Computed values

| compound | symmetry | system | method | result |
|---|---|---|---|---|
| tetragonal Sc6PtAuIn4 intermetallic | I4/mmm, no. 139 | - | PET-MAD-S 1.6 (machine-learned potential) | elastic constant C44 44.94 GPa; Poisson's ratio (Hill average) 0.298; longitudinal speed of sound in a polycrystal 3.901 km/s; transverse speed of sound in a polycrystal 2.094 km/s; elastic Debye temperature 251.7 K |
| cubic ordered Mg0.5Zn0.5Cu | Fm-3m, no. 225 | on the lattice of MgAg2Zn | DFT-PBEsol | elastic constant C44 13.31 GPa; longitudinal speed of sound in a polycrystal 2.991 km/s |
| hexagonal ordered W0.4Mo0.6C | P-6m2, no. 187 | - | MACE-MPA-0 (machine-learned potential) | elastic constant C44 151.6 GPa; Poisson's ratio (Hill average) 0.303; longitudinal speed of sound in a polycrystal 7.581 km/s; transverse speed of sound in a polycrystal 4.029 km/s; elastic Debye temperature 616.8 K |
| Rh2PtIn | P4/mmm | - | PET-OMat-S (machine-learned potential) | elastic constant C44 112.8 GPa; Poisson's ratio (Hill average) 0.330; longitudinal speed of sound in a polycrystal 4.606 km/s; transverse speed of sound in a polycrystal 2.323 km/s; elastic Debye temperature 308.6 K |
| BeHg2Zn2S5 | R3m | - | PET-MAD-S 1.6 (machine-learned potential) | elastic constant C44 22.64 GPa; Poisson's ratio (Hill average) 0.338; longitudinal speed of sound in a polycrystal 4.248 km/s; transverse speed of sound in a polycrystal 2.102 km/s; elastic Debye temperature 255.1 K |
| tetragonal AgTaW2Mo4 intermetallic | P4/mmm, no. 123 | - | PET-MAD-S 1.6 (machine-learned potential) | elastic constant C44 93.92 GPa; Poisson's ratio (Hill average) 0.309; longitudinal speed of sound in a polycrystal 4.956 km/s; transverse speed of sound in a polycrystal 2.604 km/s; elastic Debye temperature 343.1 K |
| tetragonal Cs4Li4Te3S | I4mm, no. 107 | - | PET-MAD-S 1.6 (machine-learned potential) | elastic constant C44 7.49 GPa; Poisson's ratio (Hill average) 0.228; longitudinal speed of sound in a polycrystal 2.690 km/s; transverse speed of sound in a polycrystal 1.597 km/s; elastic Debye temperature 164.1 K |
| tetragonal LaTi2Ir2 intermetallic | I4/mmm, no. 139 | - | PET-MAD-S 1.6 (machine-learned potential) | elastic constant C44 21.01 GPa; Poisson's ratio (Hill average) 0.360; longitudinal speed of sound in a polycrystal 4.039 km/s; transverse speed of sound in a polycrystal 1.887 km/s; elastic Debye temperature 232.6 K |
| tetragonal silver zinc hafnium telluride (Ag2ZnHfTe4) | I-4, no. 82 | - | SevenNet-l3i5 (machine-learned potential) | elastic constant C44 13.70 GPa; Poisson's ratio (Hill average) 0.386; longitudinal speed of sound in a polycrystal 2.895 km/s; transverse speed of sound in a polycrystal 1.249 km/s; elastic Debye temperature 130.6 K |
| tetragonal La4Ag3Zn intermetallic | P4/mmm, no. 123 | - | PET-OMAD-S (machine-learned potential) | elastic constant C44 20.53 GPa; Poisson's ratio (Hill average) 0.398; longitudinal speed of sound in a polycrystal 2.980 km/s; transverse speed of sound in a polycrystal 1.229 km/s; elastic Debye temperature 139.6 K |
| rhombohedral indium silicide (In6Si5) | R-3c, no. 167 | - | DFT-PBEsol | elastic constant C44 33.29 GPa; Poisson's ratio (Hill average) 0.270; longitudinal speed of sound in a polycrystal 4.470 km/s; transverse speed of sound in a polycrystal 2.509 km/s; elastic Debye temperature 290.4 K |
| BaTiN2 | P4/nmm | - | SevenNet-0 (machine-learned potential) | elastic constant C44 34.05 GPa; Poisson's ratio (Hill average) 0.301; longitudinal speed of sound in a polycrystal 5.291 km/s; transverse speed of sound in a polycrystal 2.821 km/s; elastic Debye temperature 370.5 K |
| rhombohedral scandium indium aluminum nitride (ScInAl2N4) | R3m, no. 160 | - | PET-OMat-S (machine-learned potential) | elastic constant C44 108.4 GPa; Poisson's ratio (Hill average) 0.248; longitudinal speed of sound in a polycrystal 8.341 km/s; transverse speed of sound in a polycrystal 4.829 km/s; elastic Debye temperature 732.3 K |
| tetragonal TiPtAuCu intermetallic | I-4m2, no. 119 | - | EAM (force field) | elastic constant C44 64.75 GPa; Poisson's ratio (Hill average) 0.385; longitudinal speed of sound in a polycrystal 4.038 km/s; transverse speed of sound in a polycrystal 1.746 km/s; elastic Debye temperature 237.6 K |
| tetragonal Mg2Sc3Cu intermetallic | P4/mmm, no. 123 | - | MACE-MPA-0 (machine-learned potential) | elastic constant C44 49.83 GPa; Poisson's ratio (Hill average) 0.294; longitudinal speed of sound in a polycrystal 5.243 km/s; transverse speed of sound in a polycrystal 2.831 km/s; elastic Debye temperature 338.4 K |
| tetragonal chromium copper arsenide (CrCu3As2) | P-4m2, no. 115 | - | PET-OMat-S (machine-learned potential) | elastic constant C44 24.02 GPa; Poisson's ratio (Hill average) 0.348 |
| rhombohedral ordered Cd0.8Hg0.2Se | R3m, no. 160 | - | DFT-PBEsol | elastic constant C44 13.06 GPa; Poisson's ratio (Hill average) 0.368; longitudinal speed of sound in a polycrystal 3.424 km/s; transverse speed of sound in a polycrystal 1.565 km/s; elastic Debye temperature 172.4 K |
| W2SiP | P4mm | - | PET-OMat-S (machine-learned potential) | elastic constant C44 155.4 GPa; Poisson's ratio (Hill average) 0.228; longitudinal speed of sound in a polycrystal 5.872 km/s; transverse speed of sound in a polycrystal 3.484 km/s; elastic Debye temperature 475.4 K |
| trigonal strontium magnesium oxide (SrMgO2) | P3_121, no. 152 | - | MACE-MPA-0 (machine-learned potential) | elastic constant C44 36.02 GPa; Poisson's ratio (Hill average) 0.304; longitudinal speed of sound in a polycrystal 5.918 km/s; transverse speed of sound in a polycrystal 3.139 km/s; elastic Debye temperature 416.8 K |
| rhombohedral rubidium gallium indium chloride (RbGaIn2Cl6) | R3, no. 146 | - | DFT-PBEsol | elastic constant C44 4.50 GPa |
| rhombohedral MgLaAg2 intermetallic | R-3m, no. 166 | - | PET-OMAD-S (machine-learned potential) | elastic constant C44 20.33 GPa; Poisson's ratio (Hill average) 0.345; longitudinal speed of sound in a polycrystal 3.396 km/s; transverse speed of sound in a polycrystal 1.651 km/s; elastic Debye temperature 192.4 K |
| MgCeCo2P2 | P-3m1 | - | SevenNet-l3i5 (machine-learned potential) | elastic constant C44 58.75 GPa; Poisson's ratio (Hill average) 0.321; longitudinal speed of sound in a polycrystal 5.632 km/s; transverse speed of sound in a polycrystal 2.894 km/s; elastic Debye temperature 392.2 K |
| rhombohedral B6AlP5As2 | R3m, no. 160 | - | PET-OMat-S (machine-learned potential) | elastic constant C44 71.70 GPa; Poisson's ratio (Hill average) 0.217; Vickers hardness (empirical estimate) 13.29 GPa; longitudinal speed of sound in a polycrystal 8.303 km/s; transverse speed of sound in a polycrystal 4.994 km/s; elastic Debye temperature 693.5 K |
| Sr2CuZn | R3m | - | MACE-MPA-0 (machine-learned potential) | elastic constant C44 8.27 GPa; Poisson's ratio (Hill average) 0.273; longitudinal speed of sound in a polycrystal 3.025 km/s; transverse speed of sound in a polycrystal 1.690 km/s; elastic Debye temperature 173.7 K |